First-principles data

In2S(10-10) in P31m, No. 157, 5.7 Å thick / SevenNet-0 (machine-learned potential) (remark: doubtful) / E_surf: 0.14 J m-2
InGa3P2As2(010) in Cm, No. 8, 8.0 Å thick / PET-OMAD-S (machine-learned potential) / E_surf: 0.69 J m-2
BeGeN2 in Pna21, (100) surface, 5.1 Å film / DFT-HSE06 / E_surf: 1.79 J m-2
KMnO4(001) in Pnma, No. 62, 7.4 Å thick / HISS (remark: doubtful: it includes the strain energy of another functional's geometry) / E_surf: 0.11 J m-2
Cu2HfS3(010) in P2_1/m, No. 11, 3.6 Å thick / DFT-HSE06 / E_surf: 0.30 J m-2
RuPtNi3Al5 in P4mm, (110) surface, 8.4 Å film / PET-OMat-S (machine-learned potential) / E_surf: 1.52 J m-2
FeCoPtNi in R3m, (11-20) surface, 6.5 Å film / EAM (force field) / E_surf: 2.39 J m-2
V11Cr in Cmmm, (010) surface, 18.8 Å film / r2SCAN+rVV10 / E_surf: 2.96 J m-2